Computed values

* Fe4Ti2O9 (space group P-1): r2SCAN+U enthalpy of formation -2.28 eV/atom
* Al4SnC4 (space group P63mc): HSE06 enthalpy of formation 0.08 eV/atom
* SrSnP (space group P4/nmm): r2SCAN+rVV10 enthalpy of formation -0.89 eV/atom
* chalcopyrite CuInSe2: r²SCAN enthalpy of formation -0.56 eV/atom; vs experimental value: formation enthalpy -200 kJ/mol
* KCu7Ga8O16 (space group C2/m): r²SCAN enthalpy of formation -1.52 eV/atom
* GdSn2 (space group Cmcm): r²SCAN enthalpy of formation -0.61 eV/atom
* Zr2Zn2In (space group Cmmm): r²SCAN enthalpy of formation -0.41 eV/atom
* HgIn4P4S (space group R3m): r²SCAN enthalpy of formation -0.36 eV/atom